crystal  symmetry  system  method  remark  highest zone-center phonon [cm-1]
TaTi2C  P63/mmc  -  MACE-MPA-0 (machine-learned potential)  without LO-TO splitting  592
PtTiS4  P-3m1  -  r2SCAN+D3(BJ)  without LO-TO splitting  373
Zn4SSeTe2  P-42m  -  Stillinger-Weber (force field)  without LO-TO splitting  407
ordered Hg0.75Zn0.25Se  Amm2  under 2 GPa pressure  vdW-DF3-opt2  without LO-TO splitting  200
BaAs2P  C2/m  -  MACE-MPA-0 (machine-learned potential)  without LO-TO splitting  317
Sn2GeS2Se4  P3m1  -  rVV10  without LO-TO splitting  297
Cu4SSeTe2  P3m1  ε_biax = +1% in the (10-10) plane  MACE-MPA-0 (machine-learned potential)  without LO-TO splitting  250
Pd2NiTi3Ge3  Amm2  ε_[100] = +4.5%, uniaxial  GGA-PBEsol  without LO-TO splitting  280